[r²SCAN with HSE06 band edges] NiAs contact on ZnS(001) (remark: this method failed a lab check: a barrier's change between two contacts on one III–V crystal; this method failed a lab check: a barrier's change between two nitrides or other such compounds on Si or Ge): n-type barrier height = 1.78 eV, p-type barrier height = 1.58 eV
[r²SCAN+rVV10 with HSE06 band edges] Pnma YAlO3(001)/R-3m KLaO2(10-14) interface: band offset VBM(YAlO3) − VBM(KLaO2) = -0.891 eV, band offset CBM(YAlO3) − CBM(KLaO2) = 1.33 eV
[r²SCAN+rVV10] Fm-3m Al(100) on C2/m Al2O3(100): d_min (film–substrate) = 2.98 angstrom, dipole potential step across the interface = 0.778 eV
[r2SCAN] Gd contact on CdSe(000-1): energy per unit interface area = -3.25 J/m²